Simulation summary

formula; space group; system; method; remark; result
Ge2SeTe; R3m; -; DFT (LDA); without LO-TO splitting; highest zone-center phonon frequency 211 cm-1
ordered In0.125Ga0.875As; #160; on the lattice of InGa7P8; DFT-HSE06; -; calculated smallest direct gap 1.567 eV
NbZn2Si; #123; -; DFT-r2SCAN; -; volume 15 Å³/atom
Cd2Zn2S3Te; #160; -; Stillinger-Weber (force field); -; "shear modulus (Hill average) 32.99 GPa; Young's modulus (Hill average) 87.57 GPa; elastic constant C11 146.3 GPa; elastic constant C12 66.27 GPa; elastic constant C13 55.36 GPa; elastic constant C33 119.7 GPa"
KNa2Ag3SbP; #160; -; r²SCAN+D4; doubtful: it includes the strain energy of another functional's geometry; formation energy -0.3 eV/atom
LiSrSb; #129; -; PET-MAD-S 1.6 (machine-learned potential); -; "shear modulus (Hill average) 27.42 GPa; Young's modulus (Hill average) 65.36 GPa; elastic constant C11 74.84 GPa; elastic constant C12 15.56 GPa; elastic constant C13 23.47 GPa; elastic constant C33 47.45 GPa"
CaPdAuGa; #160; -; DFT (LDA); -; "density of states within about 0.2 eV of the Fermi level 0.447 states/eV per atom; mean Fermi velocity 7.464 10⁵ m/s"
TaRuC; P-62m; -; WC; doubtful: it includes the strain energy of another functional's geometry; formation energy 0.0 eV/atom
Ba2Al7Si; #115; -; DFT-r2SCAN; -; phonon-limited resistivity at 300 K 31 μΩ cm
perovskite potassium trifluorozincate; #221; -; DD-RSH-CAM; -; calculated band gap 10.5 eV
TaRu2; #139; -; PBEsol+DMFT; -; "largest lasting moment of a d shell in the paramagnet 0.101 μB; largest instantaneous moment of a d shell 1.577 μB; mass enhancement of the quasiparticles 1.145"
SrAg2GeS2Se2; #5; -; DD-RSH-CAM; -; calculated band gap 1.5 eV
ScHfMo4; #216; at 2.5 GPa; HISS; -; lowest optical phonon at the zone centre (negative if imaginary) 149.2 cm⁻¹
TiSe2I2; #12; -; HSE06+D3; -; lowest optical phonon at the zone centre (negative if imaginary) 48.79 cm⁻¹
Bi2As3P3S12; #6; -; DFT (LDA); doubtful: it includes the strain energy of another functional's geometry; energy of mixing from BiAs3S6 and BiP3S6 in the P21/m structure 2.359 meV/atom
Ba2SrMn2O8; R-3m; +1.5% biaxial strain in the (0001) plane, other dimensions held; MACE-MPA-0 (machine-learned potential); -; lowest optical phonon at the zone centre (negative if imaginary) -79.08 cm⁻¹